Calculated properties

Calculations on tetragonal dimolybdenum nitride (I41/amd, tetragonal) with DFT-PBEsol (remark: not checked against measurements; the phonons aren't converged; the lattice has imaginary phonons at 295 K in one or more functionals) yield a (ρ₀λ)_a, constant mean free path of 7.45 ×10⁻¹⁶ Ω m², a resistivity–mean free path product for transport along c, constant-λ approximation of 8.33 ×10⁻¹⁶ Ω m² and a direction-averaged ρ₀λ product (constant mean free path approximation) of 7.72 ×10⁻¹⁶ Ω m².

With DFT-r2SCAN, we obtain for Heusler ScPd2Sn (Fm-3m) (r2SCAN structure) a ρ₀λ figure of merit in the constant-mean-free-path approximation of 13.9 ×10⁻¹⁶ Ω m².

Calculations on orthorhombic Pd3S (Cmcm, orthorhombic) (r2SCAN structure, axes b < c < a) with LAK yield a (ρ₀λ)_a, constant mean free path of 18.8 ×10⁻¹⁶ Ω m², a resistivity–mean free path product for transport along b, constant-λ approximation of 50.0 ×10⁻¹⁶ Ω m², a resistivity–mean free path product for transport along c, constant-λ approximation of 38.5 ×10⁻¹⁶ Ω m² and a ρ0λ from the directionally averaged conductivity in the constant-mean-free-path approximation of 30.3 ×10⁻¹⁶ Ω m².

With LAK, we obtain for orthorhombic OsTiSi (Ima2, orthorhombic) (r2SCAN structure, axes c < a < b) a (ρ₀λ)_a, constant mean free path of 22.7 ×10⁻¹⁶ Ω m², a resistivity–mean free path product for transport along b, constant-λ approximation of 62.3 ×10⁻¹⁶ Ω m², a resistivity–mean free path product for transport along c, constant-λ approximation of 59.4 ×10⁻¹⁶ Ω m² and a ρ0λ from the directionally averaged conductivity in the constant-mean-free-path approximation of 39.0 ×10⁻¹⁶ Ω m².

With DFT-HSE06, we obtain for Ti2P (P-62m) (r2SCAN structure) a (ρ₀λ)_a, constant mean free path of 21.4 ×10⁻¹⁶ Ω m², a resistivity–mean free path product for transport along c, constant-λ approximation of 24.3 ×10⁻¹⁶ Ω m² and a ρ0λ from the directionally averaged conductivity in the constant-mean-free-path approximation of 22.3 ×10⁻¹⁶ Ω m².

With r2SCAN + spin-orbit coupling, we obtain for tetragonal tungsten disilicide (I4/mmm, tetragonal) (remark: not checked against measurements) a (ρ₀λ)_a, constant mean free path of 57.6 ×10⁻¹⁶ Ω m², a resistivity–mean free path product for transport along c, constant-λ approximation of 45.6 ×10⁻¹⁶ Ω m² and a direction-averaged ρ₀λ product (constant mean free path approximation) of 52.9 ×10⁻¹⁶ Ω m².

With DFT-PBEsol, we obtain for rhombohedral SnLiS2 (R-3m, rhombohedral) (r2SCAN structure) (remark: the lattice has imaginary phonons at 295 K in one or more functionals) a (ρ₀λ)_a, constant mean free path of 18.6 ×10⁻¹⁶ Ω m², a resistivity–mean free path product for transport along c, constant-λ approximation of 22.9 ×10⁻¹⁶ Ω m² and a ρ0λ from the directionally averaged conductivity in the constant-mean-free-path approximation of 19.8 ×10⁻¹⁶ Ω m².

With RPBE, we obtain for B2 AlSc (remark: not checked against measurements) a ρ₀λ figure of merit in the constant-mean-free-path approximation of 19.6 ×10⁻¹⁶ Ω m².

Calculations on orthorhombic CoMo2B2 (Immm, orthorhombic) (r2SCAN structure, axes a < b < c) with r2SCAN + spin-orbit coupling yield a (ρ₀λ)_a, constant mean free path of 10.5 ×10⁻¹⁶ Ω m², a resistivity–mean free path product for transport along b, constant-λ approximation of 8.71 ×10⁻¹⁶ Ω m², a resistivity–mean free path product for transport along c, constant-λ approximation of 14.0 ×10⁻¹⁶ Ω m² and a ρ0λ from the directionally averaged conductivity in the constant-mean-free-path approximation of 10.7 ×10⁻¹⁶ Ω m².

With DFT-r2SCAN, we obtain for tetragonal GaZr2 (I4/mcm, tetragonal) (r2SCAN structure) a (ρ₀λ)_a, constant mean free path of 14.8 ×10⁻¹⁶ Ω m², a resistivity–mean free path product for transport along c, constant-λ approximation of 9.20 ×10⁻¹⁶ Ω m² and a ρ0λ from the directionally averaged conductivity in the constant-mean-free-path approximation of 12.3 ×10⁻¹⁶ Ω m².

Calculations on tetragonal IrLaSi3 (I4mm, tetragonal) (r2SCAN structure) with DFT-PBEsol yield a (ρ₀λ)_a, constant mean free path of 19.7 ×10⁻¹⁶ Ω m², a resistivity–mean free path product for transport along c, constant-λ approximation of 18.9 ×10⁻¹⁶ Ω m² and a ρ0λ from the directionally averaged conductivity in the constant-mean-free-path approximation of 19.4 ×10⁻¹⁶ Ω m².

With r2SCAN + spin-orbit coupling, we obtain for tetragonal Au2Nb3 (I4/mmm, tetragonal) (r2SCAN structure) a (ρ₀λ)_a, constant mean free path of 10.8 ×10⁻¹⁶ Ω m², a resistivity–mean free path product for transport along c, constant-λ approximation of 18.5 ×10⁻¹⁶ Ω m² and a ρ0λ from the directionally averaged conductivity in the constant-mean-free-path approximation of 12.5 ×10⁻¹⁶ Ω m².

Calculations on tetragonal CdY2Ge2 (P4/mbm, tetragonal) (r2SCAN structure) with DFT-HSE06 yield a (ρ₀λ)_a, constant mean free path of 40.1 ×10⁻¹⁶ Ω m², a resistivity–mean free path product for transport along c, constant-λ approximation of 21.3 ×10⁻¹⁶ Ω m² and a ρ0λ from the directionally averaged conductivity in the constant-mean-free-path approximation of 31.0 ×10⁻¹⁶ Ω m².

Calculations on hexagonal Al3Hf4 (P6/mmm, hexagonal) (r2SCAN structure) with LAK yield a (ρ₀λ)_a, constant mean free path of 41.9 ×10⁻¹⁶ Ω m², a resistivity–mean free path product for transport along c, constant-λ approximation of 12.6 ×10⁻¹⁶ Ω m² and a ρ0λ from the directionally averaged conductivity in the constant-mean-free-path approximation of 23.6 ×10⁻¹⁶ Ω m².

With TASK, we obtain for beta-WB (Cmcm) (remark: not checked against measurements) a (ρ₀λ)_a, constant mean free path of 9.22 ×10⁻¹⁶ Ω m², a resistivity–mean free path product for transport along b, constant-λ approximation of 7.77 ×10⁻¹⁶ Ω m², a resistivity–mean free path product for transport along c, constant-λ approximation of 5.67 ×10⁻¹⁶ Ω m² and a direction-averaged ρ₀λ product (constant mean free path approximation) of 7.26 ×10⁻¹⁶ Ω m².

Calculations on tetragonal RuTa (r2SCAN structure) with DFT-r2SCAN (remark: the lattice has imaginary phonons at 295 K in one or more functionals) yield a (ρ₀λ)_a, constant mean free path of 6.88 ×10⁻¹⁶ Ω m², a resistivity–mean free path product for transport along c, constant-λ approximation of 4.88 ×10⁻¹⁶ Ω m² and a ρ0λ from the directionally averaged conductivity in the constant-mean-free-path approximation of 6.05 ×10⁻¹⁶ Ω m².

With LAK, we obtain for Ti2AlN (P63/mmc) (r2SCAN structure) a (ρ₀λ)_a, constant mean free path of 13.2 ×10⁻¹⁶ Ω m², a resistivity–mean free path product for transport along c, constant-λ approximation of 14.5 ×10⁻¹⁶ Ω m² and a ρ0λ from the directionally averaged conductivity in the constant-mean-free-path approximation of 13.6 ×10⁻¹⁶ Ω m².

With LAK, we obtain for orthorhombic Ni13Lu4C4 (Cmmm, orthorhombic) (r2SCAN structure, axes c < a < b) a (ρ₀λ)_a, constant mean free path of 26.8 ×10⁻¹⁶ Ω m², a resistivity–mean free path product for transport along b, constant-λ approximation of 20.4 ×10⁻¹⁶ Ω m², a resistivity–mean free path product for transport along c, constant-λ approximation of 29.4 ×10⁻¹⁶ Ω m² and a ρ0λ from the directionally averaged conductivity in the constant-mean-free-path approximation of 24.9 ×10⁻¹⁶ Ω m².

Calculations on KRh2P2 (I4/mmm) (r2SCAN structure) with LAK yield a (ρ₀λ)_a, constant mean free path of 16.6 ×10⁻¹⁶ Ω m², a resistivity–mean free path product for transport along c, constant-λ approximation of 359 ×10⁻¹⁶ Ω m² and a ρ0λ from the directionally averaged conductivity in the constant-mean-free-path approximation of 24.3 ×10⁻¹⁶ Ω m².

Calculations on cubic AuAgCs2Cl6 (Fm-3m, cubic) (r2SCAN structure) with r2SCAN + spin-orbit coupling (remark: without dispersion, so weakly bound layers or chains may lie too far apart) yield a ρ₀λ figure of merit in the constant-mean-free-path approximation of 37.9 ×10⁻¹⁶ Ω m².

With DFT-r2SCAN, we obtain for C54 TiGe2 (Fddd) (r2SCAN structure, axes a < b < c) a (ρ₀λ)_a, constant mean free path of 12.8 ×10⁻¹⁶ Ω m², a resistivity–mean free path product for transport along b, constant-λ approximation of 14.8 ×10⁻¹⁶ Ω m², a resistivity–mean free path product for transport along c, constant-λ approximation of 15.4 ×10⁻¹⁶ Ω m² and a ρ0λ from the directionally averaged conductivity in the constant-mean-free-path approximation of 14.2 ×10⁻¹⁶ Ω m².

With DFT-HSE06, we obtain for Mo3S4 (R-3) (r2SCAN structure) a (ρ₀λ)_a, constant mean free path of 50.5 ×10⁻¹⁶ Ω m², a resistivity–mean free path product for transport along c, constant-λ approximation of 44.4 ×10⁻¹⁶ Ω m² and a ρ0λ from the directionally averaged conductivity in the constant-mean-free-path approximation of 48.3 ×10⁻¹⁶ Ω m².

Calculations on Heusler Ga2RhLi with RPBE (remark: not checked against measurements) yield a ρ₀λ figure of merit in the constant-mean-free-path approximation of 8.11 ×10⁻¹⁶ Ω m².

Calculations on Bi2Te3-type indium(III) telluride (R-3m, rhombohedral) (r2SCAN structure) with r2SCAN + spin-orbit coupling (remark: without dispersion, so weakly bound layers or chains may lie too far apart) yield a (ρ₀λ)_a, constant mean free path of 83.4 ×10⁻¹⁶ Ω m², a resistivity–mean free path product for transport along c, constant-λ approximation of 35.2 ×10⁻¹⁶ Ω m² and a ρ0λ from the directionally averaged conductivity in the constant-mean-free-path approximation of 57.3 ×10⁻¹⁶ Ω m².